| crystal | space group | theory | result |
|---|---|---|---|
| Sr5Sn3 | I4/mcm, tetragonal | r2SCAN+rVV10 | spin polarization of the current (negative for minority spin) 0.0 %; √⟨v_F²⟩ 1.85 10⁵ m/s; ωp,min over all directions 0.54 eV; product of bulk resistivity and electron mean free path 245.3 10⁻¹⁶ Ω m²; ρλ along the best axis 202.0 10⁻¹⁶ Ω m²; ρ × λ (worst-case axis) 430.1 10⁻¹⁶ Ω m² |
| Mg2AlC | P-3m1 | r2SCAN+rVV10 | spin polarization of the current (negative for minority spin) 0.0 %; √⟨v_F²⟩ 8.95 10⁵ m/s; ωp,min over all directions 2.97 eV; product of bulk resistivity and electron mean free path 20.4 10⁻¹⁶ Ω m²; ρλ along the best axis 16.4 10⁻¹⁶ Ω m²; ρ × λ (worst-case axis) 39.4 10⁻¹⁶ Ω m² |
| rock salt TiN | - | DFT (r2SCAN) | spin polarization of the current (negative for minority spin) 0.0 %; ωp,min over all directions 7.86 eV; largest principal value of the plasma frequency tensor 7.86 eV; product of bulk resistivity and electron mean free path 6.0 10⁻¹⁶ Ω m²; ρλ along the best axis 6.0 10⁻¹⁶ Ω m²; ρ × λ (worst-case axis) 6.0 10⁻¹⁶ Ω m² |
| anti-CdI2-type Ti2O | P-3m1 | r2SCAN+rVV10 | spin polarization of the current (negative for minority spin) 0.0 %; √⟨v_F²⟩ 4.68 10⁵ m/s; ωp,min over all directions 3.21 eV; product of bulk resistivity and electron mean free path 16.2 10⁻¹⁶ Ω m²; ρλ along the best axis 11.3 10⁻¹⁶ Ω m²; ρ × λ (worst-case axis) 20.8 10⁻¹⁶ Ω m² |
| Sr3Al2Ge2 | Immm, orthorhombic | DFT (r2SCAN) | spin polarization of the current (negative for minority spin) 0.0 %; ωp,min over all directions 0.72 eV; largest principal value of the plasma frequency tensor 2.95 eV; product of bulk resistivity and electron mean free path 44.3 10⁻¹⁶ Ω m²; ρλ along the best axis 25.3 10⁻¹⁶ Ω m²; ρ × λ (worst-case axis) 462.2 10⁻¹⁶ Ω m² |
| Zr13Ni3Cu17Al | P1, triclinic | DFT (r2SCAN) | spin polarization of the current (negative for minority spin) 0.0 %; ωp,min over all directions 1.22 eV; largest principal value of the plasma frequency tensor 1.62 eV; product of bulk resistivity and electron mean free path 34.3 10⁻¹⁶ Ω m²; ρλ along the best axis 27.9 10⁻¹⁶ Ω m²; ρ × λ (worst-case axis) 43.9 10⁻¹⁶ Ω m² |
| Ta6Cu4Ga3 | P212121, orthorhombic | DFT (r2SCAN) | spin polarization of the current (negative for minority spin) 0.0 %; ωp,min over all directions 1.16 eV; largest principal value of the plasma frequency tensor 1.50 eV; product of bulk resistivity and electron mean free path 43.3 10⁻¹⁶ Ω m²; ρλ along the best axis 34.6 10⁻¹⁶ Ω m²; ρ × λ (worst-case axis) 52.1 10⁻¹⁶ Ω m² |
| MgAg2Sb | Cmcm, orthorhombic | DFT (PBEsol) | spin polarization of the current (negative for minority spin) 0.0 % |
| La4H11 | I4/mmm, tetragonal | r2SCAN+rVV10 | spin polarization of the current (negative for minority spin) 0.0 %; √⟨v_F²⟩ 2.89 10⁵ m/s; ωp,min over all directions 2.09 eV; product of bulk resistivity and electron mean free path 33.6 10⁻¹⁶ Ω m²; ρλ along the best axis 31.5 10⁻¹⁶ Ω m²; ρ × λ (worst-case axis) 38.8 10⁻¹⁶ Ω m² |
| Ta5Se2 | I4/mmm | DFT (r2SCAN) | spin polarization of the current (negative for minority spin) 0.0 %; ωp,min over all directions 2.25 eV; largest principal value of the plasma frequency tensor 4.30 eV; product of bulk resistivity and electron mean free path 15.8 10⁻¹⁶ Ω m²; ρλ along the best axis 12.0 10⁻¹⁶ Ω m²; ρ × λ (worst-case axis) 45.3 10⁻¹⁶ Ω m² |
| PrPd2In7 | I4/mmm, tetragonal | r2SCAN+rVV10 | spin polarization of the current (negative for minority spin) 0.0 %; √⟨v_F²⟩ 9.09 10⁵ m/s; ωp,min over all directions 4.06 eV; product of bulk resistivity and electron mean free path 17.7 10⁻¹⁶ Ω m²; ρλ along the best axis 15.2 10⁻¹⁶ Ω m²; ρ × λ (worst-case axis) 26.7 10⁻¹⁶ Ω m² |
| Hf3P | I-4 | DFT (r2SCAN) | spin polarization of the current (negative for minority spin) 0.0 %; ωp,min over all directions 1.38 eV; largest principal value of the plasma frequency tensor 1.85 eV; product of bulk resistivity and electron mean free path 42.8 10⁻¹⁶ Ω m²; ρλ along the best axis 32.1 10⁻¹⁶ Ω m²; ρ × λ (worst-case axis) 51.5 10⁻¹⁶ Ω m² |